Simulation summary

When Rb4AgCl7 (C2/m) is calculated with r2SCAN+rVV10, the NN Ag–Cl separation is 2.36 angstrom, the nearest-neighbour Cl–Cl distance is 2.57 angstrom and the NN Rb–Cl separation is 3.12 angstrom.

When CaAg$_{4}$ZnIn$_{2}$ (R-3m, #166) is calculated with r²SCAN, the volume-normalised absorption cross-section of a small spherical particle in water over 400–700 nm is 15 μm²/μm³ and the volume-normalised absorption cross-section of a small spherical particle in water over 700–1350 nm is 3.8 μm²/μm³.